WS3 in P6/mmm
functional: DFT-PBEsol
ρ: 4.257 g cm⁻³
avg. NN distance r$_{NN}$: 2.324 angstrom
lattice constant a: 9.033 angstrom
lattice parameter c: 4.637 angstrom
⟨d⟩ from the S site to its 2 NNs: 2.326 angstrom

ordered AlAs$_{0.5}$Sb$_{0.5}$ in Cm, No. 8, Cm order with 61% unlike pairs
functional: DFT-PBEsol
ρ: 4.008 g cm⁻³
avg. NN distance r$_{NN}$: 2.518 angstrom
lattice constant a: 21.73 angstrom
b lattice parameter: 4.192 angstrom
lattice parameter c: 7.258 angstrom
β angle of the conventional unit cell: 109.5 °

ordered CsI$_{0.5}$Br$_{0.5}$ in R$\bar{3}$m, No. 166
functional: DFT-PBE
ρ: 3.548 g cm⁻³
avg. NN distance r$_{NN}$: 3.771 angstrom
lattice constant a: 5.379 angstrom
lattice parameter c: 26.49 angstrom
⟨d⟩ from the I site to its 6 NNs: 3.892 angstrom

ReMoO6 in P4/nmm
functional: DFT-PBEsol
ρ: 5.814 g cm⁻³
avg. NN distance r$_{NN}$: 1.844 angstrom
lattice constant a: 5.328 angstrom
lattice parameter c: 7.609 angstrom

Pd$_{3}$Sn$_{2}$Sb$_{2}$ in Cm, No. 8
functional: DFT-PBEsol
ρ: 9.224 g cm⁻³
avg. NN distance r$_{NN}$: 2.694 angstrom
lattice constant a: 12.66 angstrom
b lattice parameter: 4.243 angstrom
lattice parameter c: 5.540 angstrom
β angle of the conventional unit cell: 104.4 °

MgPb2TeO6 in Fm-3m, -0.75% biaxial strain in the (001) plane
functional: DFT (r2SCAN)
ρ: 8.714 g cm⁻³
avg. NN distance r$_{NN}$: 2.108 angstrom
min. Te–1NN distance: 1.914 angstrom
longest Te–neighbour distance in the first coordination sphere: 1.925 angstrom
out-of-plane strain normal to (001): 0.655 %

Mg2CuZnO4 in Amm2
functional: DFT-PBE
ρ: 3.942 g cm⁻³
avg. NN distance r$_{NN}$: 1.958 angstrom
lattice constant a: 3.302 angstrom
b lattice parameter: 7.879 angstrom
lattice parameter c: 7.822 angstrom
⟨d⟩ from the Cu site to its 4 NNs: 2.005 angstrom

Sn$_{3}$Se$_{2}$Te$_{4}$ in P3m1, No. 156
functional: PBE+D3(BJ)
ρ: 6.712 g cm⁻³
avg. NN distance r$_{NN}$: 2.941 angstrom
lattice constant a: 4.177 angstrom
lattice parameter c: 16.77 angstrom
⟨d⟩ from the Sn site to its 6 NNs: 2.957 angstrom

Ge$_{4}$S$_{5}$TeSe$_{2}$ in Cm, No. 8
functional: DFT-PBEsol
ρ: 4.889 g cm⁻³
avg. NN distance r$_{NN}$: 2.468 angstrom
lattice constant a: 11.99 angstrom
b lattice parameter: 7.292 angstrom
lattice parameter c: 6.842 angstrom
β angle of the conventional unit cell: 123.2 °

ZrS$_{2}$ in I4$_{1}$/amd, No. 141
functional: PBE+D3(BJ)
ρ: 3.771 g cm⁻³
avg. NN distance r$_{NN}$: 2.534 angstrom
lattice constant a: 5.060 angstrom
lattice parameter c: 10.69 angstrom
shortest distance between zirconium and a neighbouring atom: 2.534 angstrom
lab value: ZrS2 (C6 (CdI2 type), P-3m1): density 3.87 g/cm³ (298 K)

ordered MgSe$_{0.2}$Te$_{0.8}$ in R3m, No. 160
functional: DFT-PBEsol
ρ: 3.705 g cm⁻³
avg. NN distance r$_{NN}$: 2.718 angstrom
lattice constant a: 4.480 angstrom
lattice parameter c: 54.98 angstrom
⟨d⟩ from the Mg site to its 4 NNs: 2.747 angstrom

Pb$_{2}$ZrVS$_{6}$ in P$\bar{3}$m1, No. 164
functional: DFT-PBE
ρ: 5.064 g cm⁻³
avg. NN distance r$_{NN}$: 2.498 angstrom
lattice constant a: 6.873 angstrom
lattice parameter c: 6.003 angstrom
⟨d⟩ from the Pb site to its 9 NNs: 3.290 angstrom

Mo$_{2}$Nb$_{2}$CN$_{3}$ in P3m1, No. 156
functional: DFT-PBE
ρ: 8.405 g cm⁻³
avg. NN distance r$_{NN}$: 2.201 angstrom
lattice constant a: 2.928 angstrom
lattice parameter c: 11.49 angstrom
⟨d⟩ from the Nb site to its 3 NNs: 2.219 angstrom

Hg$_{2}$Be$_{5}$S$_{6}$Te in R3m, No. 160
functional: DFT-PBEsol
ρ: 5.014 g cm⁻³
avg. NN distance r$_{NN}$: 2.188 angstrom
lattice constant a: 3.668 angstrom
lattice parameter c: 65.32 angstrom
⟨d⟩ from the Be site to its 4 NNs: 2.211 angstrom

austenite (Fe)
functional: DFT-PBE
remark: not the ground state
ρ: 8.678 g cm⁻³
avg. NN distance r$_{NN}$: 2.472 angstrom
lattice constant a: 3.497 angstrom
⟨d⟩ from the Fe site to its 12 NNs: 2.472 angstrom
lab value: density 7.65 g/cm³ (γ, fcc, high-temperature phase), a = 3.656 Å (γ, fcc, high-temperature phase, above 908 C)

PdRuSi2 in Pmc21
functional: DFT-PBE
ρ: 7.690 g cm⁻³
avg. NN distance r$_{NN}$: 2.425 angstrom
lattice constant a: 3.120 angstrom
b lattice parameter: 6.432 angstrom
lattice parameter c: 5.674 angstrom
⟨d⟩ from the Ru site to its 10 NNs: 2.653 angstrom

CsInCl$_{2}$ in Cmcm, No. 63
functional: DFT-PBE
ρ: 3.489 g cm⁻³
avg. NN distance r$_{NN}$: 3.171 angstrom
lattice constant a: 4.423 angstrom
b lattice parameter: 22.10 angstrom
lattice parameter c: 6.205 angstrom
⟨d⟩ from the In site to its 5 NNs: 3.141 angstrom

ordered W$_{0.5}$Mo$_{0.5}$Se$_{2}$ in P$\bar{3}$m1, No. 164
functional: PBE+D3(BJ)
ρ: 8.329 g cm⁻³
avg. NN distance r$_{NN}$: 2.530 angstrom
lattice constant a: 3.278 angstrom
lattice parameter c: 25.52 angstrom
⟨d⟩ from the Se site to its 3 NNs: 2.530 angstrom

La$_{5}$Sn$_{3}$ in P6$_{3}$/mcm, No. 193
functional: DFT (r2SCAN)
ρ: 6.290 g cm⁻³
avg. NN distance r$_{NN}$: 3.305 angstrom
lattice constant a: 9.516 angstrom
lattice parameter c: 7.074 angstrom
⟨d⟩ from the Sn site to its 11 NNs: 3.589 angstrom

Pd3Y2AlI2 in I-4m2
functional: PBE+D3(BJ)
ρ: 6.430 g cm⁻³
avg. NN distance r$_{NN}$: 2.826 angstrom
lattice constant a: 3.993 angstrom
lattice parameter c: 25.20 angstrom
⟨d⟩ from the Y site to its 10 NNs: 3.068 angstrom

Ti$_{2}$TaAlRu$_{4}$ in P4/mmm, No. 123
functional: DFT (r2SCAN)
ρ: 10.11 g cm⁻³
avg. NN distance r$_{NN}$: 2.662 angstrom
lattice constant a: 4.357 angstrom
lattice parameter c: 6.128 angstrom
⟨d⟩ from the Al site to its 8 NNs: 2.661 angstrom

InN in P-6m2
functional: PBE+D3(BJ)
ρ: 6.756 g cm⁻³
avg. NN distance r$_{NN}$: 2.098 angstrom
lattice constant a: 3.634 angstrom
lattice parameter c: 5.537 angstrom
shortest distance between indium and a neighbouring atom: 2.098 angstrom
lab value: InN (P63mc): density 6.81 g/cm³ (298 K)

AuCu$_{4}$Al$_{5}$ in C2/m, No. 12
functional: DFT-PBE
ρ: 6.549 g cm⁻³
avg. NN distance r$_{NN}$: 2.496 angstrom
lattice constant a: 12.32 angstrom
b lattice parameter: 4.118 angstrom
lattice parameter c: 7.084 angstrom
β angle of the conventional unit cell: 124.2 °

HfGeCSi in P3m1
functional: DFT-PBEsol
ρ: 6.833 g cm⁻³
avg. NN distance r$_{NN}$: 2.084 angstrom
lattice constant a: 3.773 angstrom
lattice parameter c: 5.742 angstrom
⟨d⟩ from the Hf site to its 3 NNs: 2.180 angstrom